When LuScO₂BrCl [Pmm2] is calculated with rVV10, the shear modulus (VRH average) is 22.97 GPa, the E_VRH is 57.42 GPa and the VRH Poisson's ratio is 0.250.
When Ti8Al2BiSb [P-1] is calculated with PET-OMAD-S (machine-learned potential), the shear modulus (VRH average) is 64.65 GPa, the E_VRH is 162.4 GPa, the highest zone-center phonon frequency of the computed cell is 310.2 cm⁻¹, the enthalpy of mixing ΔH_mix from the C2/m end members Ti₄AlSb and Ti₄AlBi is 0.416 meV per atom, the VRH Poisson's ratio is 0.256 and the vL (polycrystal) is 5.662 km/s.
When RbLiTeCl₆ [P312] is calculated with PBEsol, the shear modulus (VRH average) is 5.65 GPa, the E_VRH is 14.84 GPa, the elastic stiffness constant C11 is 24.46 GPa, the elastic stiffness constant C12 is 10.84 GPa and the elastic stiffness constant C13 is 9.23 GPa.
We ran PET-OMAD-S (machine-learned potential) on BeZnGe₂As₄ [I4̄2m] and found that its shear modulus (VRH average) is 40.76 GPa, its E_VRH is 101.6 GPa, its elastic stiffness constant C11 is 105.5 GPa, its elastic stiffness constant C12 is 46.93 GPa, its elastic stiffness constant C13 is 49.22 GPa and its elastic stiffness constant C33 is 100.3 GPa.
When Ta₂NbMo₅ [C2/m] is calculated with MACE-MPA-0 (machine-learned potential), the shear modulus (VRH average) is 92.52 GPa, the E_VRH is 249.8 GPa, the VRH Poisson's ratio is 0.350, the vL (polycrystal) is 5.852 km/s, the S-wave velocity of the polycrystalline material is 2.810 km/s and the ΘD (elastic) is 369.1 K.
When IrPtGeSi [Pmc2₁] is calculated with MACE-MPA-0 (machine-learned potential), the shear modulus (VRH average) is 70.74 GPa, the E_VRH is 187.0 GPa, the VRH Poisson's ratio is 0.322, the vL (polycrystal) is 4.551 km/s, the S-wave velocity of the polycrystalline material is 2.333 km/s and the ΘD (elastic) is 311.4 K.
We ran PBEsol on Cd₄Al₃GaAs₄O₄ [P1] and found that its shear modulus (VRH average) is 25.31 GPa, its E_VRH is 68.43 GPa, its VRH Poisson's ratio is 0.352, its vL (polycrystal) is 4.551 km/s and its S-wave velocity of the polycrystalline material is 2.176 km/s.
We ran PET-OMAD-S (machine-learned potential) on La₂Pd₂Si [Immm] and found that its shear modulus (VRH average) is 21.34 GPa, its E_VRH is 59.49 GPa, its VRH Poisson's ratio is 0.394, its vL (polycrystal) is 3.903 km/s, its S-wave velocity of the polycrystalline material is 1.634 km/s and its ΘD (elastic) is 197.7 K.
We ran HSE06 on LaRu2Al2 [I4/mmm] (remark: doubtful: the cell is unstable against strain in DFT) and found that its shear modulus (VRH average) is 37.80 GPa, its E_VRH is 100.9 GPa, its elastic stiffness constant C11 is 183.0 GPa, its elastic stiffness constant C12 is 123.5 GPa, its elastic stiffness constant C13 is 40.11 GPa and its elastic stiffness constant C33 is 163.6 GPa.
When TiRuIrIn [F-43m] is calculated with PET-OMAD-S (machine-learned potential), the shear modulus (VRH average) is 100.1 GPa, the E_VRH is 259.7 GPa, the elastic stiffness constant C11 is 327.2 GPa, the elastic stiffness constant C12 is 157.4 GPa, the elastic stiffness constant C44 is 111.7 GPa and the VRH Poisson's ratio is 0.298.
We ran PET-OMAD-S (machine-learned potential) on Cd₄HgS₂Se₃ [R3m] and found that its shear modulus (VRH average) is 14.79 GPa, its E_VRH is 40.65 GPa, its elastic stiffness constant C11 is 78.74 GPa, its elastic stiffness constant C12 is 43.44 GPa, its elastic stiffness constant C13 is 38.92 GPa and its elastic stiffness constant C33 is 83.76 GPa.
We ran SevenNet-l3i5 (machine-learned potential) on CaRu₂O₆ [P3̄1m] and found that its shear modulus (VRH average) is 29.71 GPa, its E_VRH is 80.20 GPa, its elastic stiffness constant C11 is 179.9 GPa, its elastic stiffness constant C12 is 107.8 GPa, its elastic stiffness constant C13 is 61.64 GPa and its elastic stiffness constant C33 is 81.44 GPa.